Simulation summary

HSE06 gives an Al vacancy defect neighboring a substitutional Ga impurity at the Al site in AlN (aluminium nitride) (charge -2, spin 1/2, about Cs symmetry, nucleus: N with 3 Al at 1.79 to 1.80 Å, 3.48 Å from the atom with the most spin, mean of 2 alike) an a_iso(¹⁴N) of 2.03 MHz, a nitrogen-14 anisotropic hyperfine parameter (A∥ − a)/2 of 1.48 MHz, a ¹⁴N quadrupole coupling constant e²qQ/h of -0.53 MHz, a nuclear quadrupole coupling asymmetry η of 0.40, a site spin magnetisation (Voronoi-cell integration) of 0.027 electrons and a site-projected net spin of s character (PAW sphere) of 0.001 electrons. r2SCAN on HSE06 geometries gives a substitutional Li impurity at the Ga site neighboring a substitutional Ge impurity at the Ga site in GaN (gallium(III) nitride) (charge +1, spin 1, about C1 symmetry, nucleus: N with 3 Ga at 1.95 to 1.96 Å and 1 Li at 2.22 Å, 3.54 Å from the atom with the most spin) (remark: in a test radical the isotropic part was over 25% off the all-electron value) an a_iso(¹⁴N) of 21.5 MHz and a nitrogen-14 anisotropic hyperfine parameter (A∥ − a)/2 of 15.3 MHz. DD-PBE0 on HSE06 geometries predicts that a H interstitial neighboring a N vacancy defect in c-boron nitride (charge +1, spin 1/2, about C3v symmetry, nucleus: N with 4 B at 1.49 to 1.58 Å, 2.98 Å from the atom with the most spin, mean of 3 alike) has an a_iso(¹⁴N) of 2.32 MHz, a nitrogen-14 anisotropic hyperfine parameter (A∥ − a)/2 of 1.23 MHz, a ¹⁴N quadrupole coupling constant e²qQ/h of -0.33 MHz and a site spin magnetisation (Voronoi-cell integration) of 0.022 electrons. PBEsol on HSE06 geometries gives a substitutional P impurity at the Si site neighboring a substitutional Ge impurity at the Si site in β-trisilicon tetranitride (charge 0, spin 1/2, about C1 symmetry, nucleus: N with 2 Si at 1.66 to 1.69 Å and 1 Ge at 1.88 Å, 1.88 Å from the atom with the most spin) (remark: this charge is never the stable one) an a_iso(¹⁴N) of 70.0 MHz, a nitrogen-14 anisotropic hyperfine parameter (A∥ − a)/2 of 6.04 MHz, a ¹⁴N quadrupole coupling constant e²qQ/h of -1.98 MHz and a site spin magnetisation (Voronoi-cell integration) of 0.140 electrons.